Within PET-OMat-S+D3(BJ) (machine-learned potential), TaTe4I in P-1 is found to have a volume of 30.8 A^3/atom.
Within r2SCAN, a neutral Ag monovacancy (V_{Ag}) (site 1 of 3) in SrAg₆Zn₆ in No. 12 (26-atom simulation cell) is found to have an average outward displacement of the defect's nearest neighbors of -0.025 Å and a maximum change in position of a host atom of 0.219 Å.
Cr₄AlTe₈ in No. 216 was studied in PBEsol, where its DOS within ~0.4 eV of E_F equals 0.334 states/eV per atom, its near-E_F spin polarization equals 65.16 %, its G_H equals 11.04 GPa, its modulus of elasticity (Hill average) equals 30.33 GPa, its elastic constant C11 equals 57.27 GPa and its elastic constant C12 equals 31.57 GPa.
Ag-site Au (Au_{Ag}) in Y₂AgSn in No. 123 (sublattice concentration 1/8) was studied in AM05 (remark: doubtful: it includes the strain energy of another functional's geometry), where its substitution energy equals -0.84 eV.
O-site Ge (Ge_{O}) (next to 3 Al and 1 Ti) in β-Al₂TiO₅ (sublattice concentration 1/30) was studied in HISS, where its calculated widest DOS gap near the Fermi level E_F equals 3.145 eV and its calculated energy gap between occupied and unoccupied states equals 2.579 eV.
Within LDA, a free-standing 2D crystal of SnGeSe₃ in No. 14 (1L nanosheet) is found to have an E_vac − E_CBM of 4.06 eV.
Within PBEsol, a (010) slab of CsHgFCl₂ in No. 11 (9.0 Å thick film) (remark: doubtful: the cells may differ in a second way, such as a distortion that only some of them made, so their differences needn't come from the stated change) is found to have a valence band maximum below the vacuum level of 6.07 eV.
A (010) slab of WNiAl in No. 65 (14.7 Å thick film) was studied in r2SCAN+rVV10, where its surface energy per unit area equals 3.63 J/m².
A (100) slab of PdPb₂ in No. 140 (17.2 Å thick film) was studied in rev-vdW-DF2, where its DOS within ~0.2 eV of E_F equals 0.518 states/eV per atom.
A (112̄0) slab of AgCuZn₂ in No. 166 (5.5 Å thick film) was studied in SOGGA, where its workfunction equals 4.27 eV.
The neutral Ne interstitial (Neᵢ) in BaCrSeO₆ in No. 5 (27-atom simulation cell) was studied in PBEsol, where its total magnetization of the cell equals 6 μB and its largest atomic spin magnetic moment equals 1.818 μB.
A neutral Sc vacancy in Sc2SiO5 in I41/amd (32-atom cell) was studied in r2SCAN+rVV10, where its total magnetization of the cell equals 3 μB and its largest atomic spin magnetic moment equals 0.556 μB.
Within r2SCAN+rVV10, perovskite InCrO₃ (remark: not the ground state) is found to have a magnetic moment per atom of 0.60 μB per atom.
Within PET-MAD-S 1.6 (machine-learned potential), ordered CaSe₀.₈Te₀.₂ in No. 87 is found to have a G_H of 32.95 GPa, a modulus of elasticity (Hill average) of 80.53 GPa, an elastic constant C11 of 100.6 GPa, an elastic constant C12 of 25.55 GPa, an elastic constant C13 of 19.16 GPa and an elastic constant C33 of 105.6 GPa.
Within PBEsol, Pb₅S₂SeTe₂ in No. 12 is found to have a lowest zone-centre optic mode frequency (negative when imaginary) of 30.23 1/cm.
Within PBEsol, a (101̄1) slab of Mo₂Al in No. 164 (6.6 Å thick film) is found to have a calculated VBM–CBM gap of 0.00 eV.
Within SevenNet-l3i5 (machine-learned potential), a (110) slab of Sc₃Zn₂Ga in No. 123 (7.0 Å thick film) is found to have a surface energy per unit area of 0.90 J/m².
Within HSE06, BaSrNCl in R3m is found to have a calculated widest DOS gap near the Fermi level E_F of 2.532 eV and a calculated energy gap between occupied and unoccupied states of 2.532 eV.
Within r2SCAN, a (100) slab of AlTiTaO₆ in No. 102 (6.9 Å thick film) is found to have a surface energy per unit area of 1.29 J/m².
Within MACE-MPA-0+D3(BJ) (machine-learned potential), BaMg₂N₂O₈ in No. 147 is found to have a volume of 13.9 A^3/atom.
Within SOGGA, Sn₂SSeTe₂ in No. 12 is found to have a DOS within ~0.4 eV of E_F of 0.318 states/eV per atom.
TaWS₄ in No. 59 was studied in rev-vdW-DF2, where its calculated VBM–CBM gap equals 0.00 eV.
Within r2SCAN, Ca₂FeRu₃Si₂P₂ in No. 5 is found to have a mass per unit volume of 5.809 g/cm^3, a mean distance to the closest neighbouring atom of 2.448 Å, an a-axis length of 5.742 Å, a unit-cell edge length b of 9.665 Å, a lattice constant c of 5.742 Å and a conventional-cell β of 90.31 degrees.
Within TM, Ge-site Bi (Bi_{Ge}) in NbGe₂ in No. 153 (sublattice concentration 1/18) is found to have a DOS within ~0.4 eV of E_F of 0.366 states/eV per atom.
A neutral Ni monovacancy (V_{Ni}) in MoNiCu in No. 187 (pure-element reservoirs, 36-atom supercell) was studied in PBEsol, where its formation energy E_f equals 2.30 eV.
A (110) slab of PuIn in No. 123 (11.0 Å thick film) was studied in PBEsol, where its workfunction equals 3.73 eV.
A neutral O monovacancy (V_{O}) in Ba₄Bi₂O in No. 11 (28-atom simulation cell) was studied in PBEsol (remark: doubtful), where its total magnetization of the cell equals 0.250 μB and its largest atomic spin magnetic moment equals 0.038 μB.
Within HISS+SOC, a sheet of Ca2HgI4 in R-3m (2 layers) is found to have a valence band maximum below the vacuum level of 6.56 eV.
Within HSE12s, Sn-site In (In_{Sn}) (next to 1 Ge and 3 Sn) in Sn₅Ge₇ in No. 143 (sublattice concentration 1/15) is found to have a DOS within ~0.4 eV of E_F of 0.111 states/eV per atom.
Within PBEsol+DMFT, Ti₂NbAl₃ in No. 65 is found to have a largest long-lived d-shell local moment in the paramagnetic state of 0.230 μB and a largest unscreened (instantaneous) d-shell local moment of 1.725 μB.
A neutral As monovacancy (V_{As}) in ordered InP₀.₇₅As₀.₂₅ in No. 24 (32-atom simulation cell) was studied in PBEsol (remark: doubtful), where its total magnetization of the cell equals 0.074 μB and its largest atomic spin magnetic moment equals 0.007 μB.
A neutral native Au interstitial (Auᵢ) in Au₆CuInSn₈ in No. 164 (48-atom simulation cell) was studied in HSE12s, where its DOS within ~0.4 eV of E_F equals 0.315 states/eV per atom.